DFT results

optB88-vdW//rev-vdW-DF2 run on CH₃C(N)NH₂(ads) → CH₃C(N)NH(ads) + H(ads) on CoAl(110) with mixed Al/Co termination (remark: the same calculation in rev-vdW-DF2 missed its lab check) finished: forward barrier Ea,fwd, referenced to the adsorbed reactant = 1.00 eV
ωB97M-V//PBE0-D3(BJ) run on gas-phase reaction SiMe3(iPr) → SiMe3 + iPr finished: BDE at 298 K = 361.2 kJ/mol, reaction free energy at 298 K and 1 bar = 304 kJ/mol, reaction free energy at 500 K and 1 bar = 264 kJ/mol, reaction free energy at 700 K and 1 bar = 226 kJ/mol
transition-state theory on optB88-vdW//r2SCAN+rVV10 run on (0001) surface of ruthenium with all fcc hollow sites occupied by hydrogen atoms, reaction MoO2Cl2 → MoO2Cl* + Cl*, 1.01 nm² supercell, gas pressure 10 Pa (remark: r2SCAN+rVV10 missed its lab check on sticking probabilities; a lower path may exist; another reaction may be faster) finished: Arrhenius activation energy at 250 °C, relative to the adsorbed state = 1.06 eV, log10 of the first-order rate constant for reaction of the adsorbed species, in s⁻¹, at 250 °C = 1.9, log10 of the reverse rate constant in s⁻¹ at 250 °C = 6.3, log10 of the site-normalised forward rate (s⁻¹) at 250 °C, reverse step neglected = -6.4
ωB97X-D3(BJ) run on gaseous AlH(NH2), name: amidohydridoaluminium finished: zero-point energy = 0.845 eV, harmonic frequency of the softest vibrational mode = 413 cm-1, ω_max (harmonic) = 3694 cm-1
r2SCAN on HSE06 geometries run on InGaZnO₄ [P2/m, #10], Sn substituting for In neighboring Zn on the Ga site, Ga and Zn ordered in rows, charge +1, spin 1/2, on the In site with 6 O at a mean 2.19 Å, about Cs symmetry, nucleus: O with 1 Zn at 2.00 Å and 3 In at 2.16 to 2.17 Å, 2.89 Å from the atom with the most spin, mean of 2 alike (remark: in a test radical the isotropic part was over 25% off the all-electron value) finished: ¹⁷O isotropic hyperfine coupling constant = -7.84 MHz, anisotropic ¹⁷O hyperfine coupling constant b (A∥ = a + 2b) = -8.17 MHz
r²SCAN run on hcp Ru(0001) / melt-quenched TaN (thickness ≈ 20 Å) / hcp Ru(0001) trilayer, mean of 3 small samples, listed from the bottom up, close-packed rows parallel (remark: this method missed its lab check; a learned potential made the glass; it has moments that may be an artifact) finished: rigid work of separation at the weakest rigid cut = 4.14 J/m², W_sep (relaxed) at the weakest rigid cut = 2.34 J/m²
r²SCAN run on IrAl [Pm-3m, #221], unsupported Ø 0.57 nm nanowire with [110] axial orientation, made, 8 atoms/cell, cell formula Al₄Ir₄ finished: smeared DOS at EF (Fermi level inside the gap) = 0.0318 states/(eV atom)
rev-vdW-DF2 run on SiCH₃ adsorption on Si-terminated MnP-type RhSi(011), axes ordered b < a < c (remark: this method missed its lab check) finished: energy of formation from CH₄(g), SiH₄(g) and H₂(g) = -0.54 eV
ωB97M-V//ωB97X-D3(BJ) run on gas-phase dissociation NbCl4(SMe) → NbCl3(SMe) + Cl (remark: not checked against measurements) finished: bond strength (BDE, 0 K) = 2.80 eV
r2SCAN+rVV10 + harmonic transition-state theory on rescaled rev-vdW-DF2 geometries and vibrations run on outward diffusion of C at the Si-terminated C54-TiSi2(111) surface, axes a < b < c, 1.5 C atoms/nm², from its most stable site 2.15 to 4.3 Å deep to that up to 2.15 Å deep (remark: not checked against measurements; the clean surface is partly reconstructed) finished: log10 k (k in s⁻¹) at 200 °C = 7.1, log10 k (k in s⁻¹) at 300 °C = 8.1, log10 k (k in s⁻¹) at 400 °C = 8.8
HSE06 on r2SCAN geometries run on a-InGaO (In:Ga = 3:1), H atom (of a hydroxyl; nearest O at 0.992 and 1.80 Å; its O has In at 2.19 Å (which has 6 O), In at 2.29 Å (6 O), In at 2.33 Å (6 O)) at interstitial H (charge +1; as a hydroxyl; nearest metals In at 2.7 Å, In at 2.8 Å, In at 2.8 Å, In at 3.0 Å and In at 3.0 Å) (remark: such values missed their lab check, which had only other elements; a learned potential made the glass; includes a lasting rearrangement of the glass) finished: quadrupolar coupling C_Q(²H) = 0.214 MHz, electric-field-gradient (EFG) asymmetry η = 0.01
r2SCAN with HSE06 band edges + a polaron self-interaction correction run on wurtzite AlN [P63mc], Ca on Al's site (remark: this method missed its lab check on levels) finished: zero-phonon line for electron capture in charge state 0 = 4.17 eV, relaxation energy for electron capture in charge state 0 = 0.74 eV, average phonon energy ⟨ħω⟩ for electron trapping at a defect of charge 0 = 76 meV, lower-bound Huang-Rhys factor for capture of an electron by the defect with charge 0 = 9.7, classical electron capture barrier for charge state 0 = 3.98 eV, PL FWHM (300 K, electron capture, initial charge 0) = 0.59 eV
PBE0-D3(BJ)//ωB97X-D3(BJ) run on the gas-phase ligand exchange SiHCl3 + SiH3N(CH3)2 → SiCl3N(CH3)2 + SiH4 (remark: not checked against measurements; part of the path wasn't followed, so the barrier may be higher) finished: Δ‡H at 298 K (singlet PES, referenced to separated reactants) = 66.6 kJ/mol
RPBE//r2SCAN+rVV10 run on bare Mo(110), reaction OctPO3H2 → C8H18O3P* + H* (by O-H scission; OctPO3H2 = octylphosphonic acid), 1.54 nm² cell (remark: r2SCAN+rVV10 missed its lab check on barriers; crowded by its periodic images) finished: activation barrier from the adsorbed state = 0.24 eV, ETS relative to the separated reactants = 0.29 eV
r²SCAN run on amorphous In-Ga-Zn-O (In:Ga:Zn = 2:3:1), In atom (bonded to 6 O; 3.97 Å from the defect) at an O vacancy holding one H (charge -1; as H on metal; the missing O was bonded to 2 In, 1 Ga and 1 Zn; nearest metals In at 1.5 Å, In at 1.8 Å, In at 2.6 Å, In at 2.8 Å and Ga at 3.4 Å) (remark: such values missed their lab check, which had only other elements; a learned potential made the glass; metals trap two of the electrons, and in HSE06 such forms are almost never as stable as charge +1) finished: ¹¹⁵In quadrupolar coupling constant C_Q = 234 MHz, electric-field-gradient (EFG) asymmetry η = 0.80
ωB97M-V//ωB97X-D3(BJ) run on gas-phase dissociative electron attachment e⁻ + Me2O → OCH3 + CH3⁻, parent molecule: dimethyl ether (remark: not checked against measurements) finished: minimum energy thermochemically required for the reaction at 0 K = 3.43 eV
transition-state theory on optB88-vdW//r2SCAN+rVV10 run on amorphous SiO₂ with 4.1 OH per 100 Å² of surface, reaction O-H* + Hf(NMe2)4 → O-Hf(NMe2)3* + HNMe2 (Hf(NMe2)4 = tetrakis(dimethylamido)hafnium) at a full inhibitor layer of butanoic acid (bound by nPrCOOH + OH* → C4H7O2* + H2O; 3.4 per nm²), less one molecule per cell,, 1.45 nm² supercell, gas pressure 10 Pa (remark: not checked against measurements; from a constrained structure, not a true saddle; one patch of a glass that a learned potential made; the slab has a lower form; the true top may be higher; with estimated vibrations) finished: base-10 logarithm of the per-site net rate in s⁻¹ at 150 °C, assuming no competing reactions = 4.1, base-10 logarithm of the per-site net rate in s⁻¹ at 250 °C, assuming no competing reactions = 3.9, base-10 logarithm of the per-site net rate in s⁻¹ at 350 °C, assuming no competing reactions = 2.9
r2SCAN with a full core hole run on amorphous In-Zn oxide (In:Zn = 1:3), O atom (neighbours Zn at 1.85 Å (which has 4 O), Zn at 1.86 Å (4 O), In at 2.02 Å (6 O); 3.45 Å from the defect) at an O vacancy (charge +2; the missing O was bonded to 4 Zn; nearest metals Zn at 2.4 Å, Zn at 2.5 Å, Zn at 2.6 Å, Zn at 2.6 Å and Zn at 3.3 Å), 1 eV broadening, energy scale calibrated to ZnO's measured peak (remark: such values missed their lab check; a learned potential made the glass; includes a lasting rearrangement of the glass) finished: O K-edge onset energy (σ = 0.25 Mb) = 531.48 eV, E_centroid (O K-edge XAS, 528–548 eV) = 538.92 eV, energy of the 1st of 5 peaks in the oxygen K-edge X-ray absorption spectrum = 533.1 eV, E_peak (O K-edge XAS, 2nd of 5 peaks) = 534.4 eV, O K-edge absorption peak energy (3rd of 5 peaks) = 536.3 eV, E_peak (O K-edge XAS, peak 4 of 5) = 539.4 eV
RPBE//rev-vdW-DF2 run on SiH3SiH2 adsorbed on Si-terminated TaSi2(10-12) precovered with 6.5 I per nm², 1.53 nm² cell (remark: the same calculation in rev-vdW-DF2 missed its lab check on clean surfaces; the surface itself rearranges; an adsorbed state may be short-lived; the search may have missed a lower arrangement of the layer) finished: formation energy (reference species: SiH₄(g), H₂(g)) = 1.88 eV, weakening of adsorption relative to the clean surface (positive if weaker) = 2.34 eV
r2SCAN on HSE06 geometries run on sapphire (Al₂O₃), Mg substituting for Al neighboring a vacancy on the Al sublattice, charge -1, spin 1/2, about C1 symmetry, nucleus: Al with 6 O at 1.85 to 1.96 Å, 3.98 Å from the atom with the most spin (remark: the ground state is unsure; the isotropic part lacks core polarization) finished: isotropic component of the aluminum-27 hyperfine interaction = 5.31 MHz, ²⁷Al dipolar hyperfine coupling b (A∥ = a_iso + 2b) = 1.96 MHz
r2SCAN with HSE06 band edges run on anatase TiO₂ [I4₁/amd, #141], Cu at an interstitial site (remark: a lower state may be missing) finished: zero-phonon line for electron capture in charge state +3 = 2.14 eV, relaxation energy for electron capture in charge state +3 = 0.88 eV, average phonon energy ⟨ħω⟩ for electron trapping at a defect of charge +3 = 73 meV, lower-bound Huang-Rhys factor for capture of an electron by the defect with charge +3 = 12.1, classical electron capture barrier for charge state +3 = 0.45 eV, PL FWHM (300 K, electron capture, initial charge +3) = 0.63 eV
rev-vdW-DF2//r2SCAN+rVV10 run on clean Ge(100)-p(2×2) with buckled dimers, SiHCl3 adsorbed, 1.28 nm² supercell (remark: this method missed its lab check on desorption) finished: molecular ΔE_ads (negative for binding) = -0.40 eV
PBEsol on HSE06 geometries run on wurtzite GaN [P63mc], Fe on Ga's site next to a vacancy of Ga, charge -2, spin 3, about C1 symmetry, nucleus: N with 3 Ga at 1.92 to 1.93 Å, 3.88 Å from the atom with the most spin (remark: not a gapped ground state in this method) finished: ¹⁴N Fermi contact hyperfine constant = 3.83 MHz, ¹⁴N dipolar HFCC A_dip (A∥ = A_iso + 2A_dip) = 4.58 MHz, ¹⁴N quadrupole coupling constant e²qQ/h = 2.03 MHz, atomic spin population (Voronoi partitioning) = 0.606 electrons
r2SCAN + dilute-defect thermodynamics run on Cu3Al [Pmmn], Al vacancy, with the a axis shorter than b (remark: this method missed its lab check on diffusion in compounds) finished: effective formation energy at 300 °C in the stoichiometric crystal = 1.52 eV, apparent activation energy of defect formation at 300 °C for a 0.2 at.% Al excess = 1.78 eV, apparent activation energy of defect formation at 300 °C for a 0.2 at.% Cu excess = 1.26 eV
HSE06 run on corundum-type Ga₂O₃, Gd substituting for Ga (remark: a charge may not be stable) finished: PL FWHM (300 K, electron capture, initial charge +1) = 0.77 eV
PBE0-D3(BJ)/SMD//B3LYP-D4 run on the aqueous cleavage of the Si-Si bond of Si(OH)3-SiH2OH (a cluster model of silicon) by OH⁻, 3 further explicit waters, etchant at 1 mol/L, associative path (remark: this method missed its lab check) finished: Gibbs free energy of association of the separated reactants into the reactant complex at 25 °C = -21.1 kJ/mol, relative Gibbs energy of TS1 (Si-O formation, 25 °C, separated reactants taken as zero) = 31.9 kJ/mol, ΔG for forming the first intermediate, an adduct, from the separate reactants at 25 °C = 9.4 kJ/mol, G_rel of the second TS (Si–Si bond rupture, 25 °C, zero at the isolated reactants) = 32.1 kJ/mol, ΔG(IM2) relative to isolated reactants (bond cleaved, new group on central atom, T = 25 °C) = -8.6 kJ/mol, ΔG(separated reactants → H-transfer TS3) at 25 °C = -12.8 kJ/mol
LDA run on TiO₂/SnO₂ superlattice (rutile phase, (101) stacking), single-domain P21/c phase at 0 K, repeating sequence of 2 and 1 cation layers, strain clamped at the stress-free state, undistorted rutile axes (remark: the same calculation in r2SCAN+rVV10 missed its lab check; the rutile cell can't hold a distortion that may lower it; undoped rutile TiO2 comes out much too soft) finished: ⟨εs⟩ = 45.0, static εr normal to the layers = 31.2, static k-value in the a direction = 43.4, static dielectric tensor component εbb = 56.2, static relative permittivity along the c axis = 35.3
r2SCAN+rVV10//rev-vdW-DF2 run on EtCp adsorbed on Rh(111) (remark: the same calculation in rev-vdW-DF2 missed its lab check; the slab's lower magnetic state isn't used) finished: formation energy (reference species: CH₄(g), H₂(g)) = 5.10 eV
r²SCAN run on Rh₂Si [Pnma, #62], O at an interstitial site (remark: not checked against measurements) finished: relative formation energy of O (most stable site = 0) under extreme Rh-rich conditions, at which a native defect forms at no energy cost = 0.76 eV, relative formation energy of O (most stable site = 0) under extreme Si-rich conditions, at which a native defect forms at no energy cost = 1.15 eV, relative formation energy of O (most stable site = 0) at chemical potentials midway between the two limits = 0.46 eV
LAK on r2SCAN geometries run on amorphous In-Ga-Zn oxide (In:Ga:Zn = 4:1:1), Ga atom (bonded to 4 O; to 5 O without the defect; 2.18 Å from the defect) at an O vacancy holding one H (charge +1; as H on metal; the missing O was bonded to 3 In and 1 Ga; nearest metals In at 2.1 Å, Ga at 2.2 Å, In at 2.3 Å, In at 2.7 Å and Zn at 3.0 Å) (remark: such values missed their lab check; a learned potential made the glass) finished: C_Q (e²qQ/h) of ⁷¹Ga = 33.6 MHz
scalar-relativistic r2SCAN run on isolated K⁰–Ge⁰ atom pair, lowest potential curve found, separated-atom asymptote set to zero (remark: not checked against measurements) finished: pair interaction energy at an interatomic distance of 0.2 Å = 11237.3 eV, pair interaction energy at an interatomic distance of 0.25 Å = 6864.0 eV, pair interaction energy at an interatomic distance of 0.3 Å = 4436.6 eV, pair interaction energy at an interatomic distance of 0.35 Å = 3027.3 eV, pair interaction energy at an interatomic distance of 0.4 Å = 2165.7 eV, pair interaction energy at an interatomic distance of 0.45 Å = 1591.4 eV
HSE06 on r2SCAN geometries run on an extra Co atom in amorphous GeSe2, charge 0, mean over cells (remark: not checked against measurements; a learned potential made the glass; charge or spin leaves the guest in some cells; the guest binds to a flaw of the glass in some cells; an electronic state is unsure) finished: barrier for 10 Å migration out of its deepest site = 1.68 eV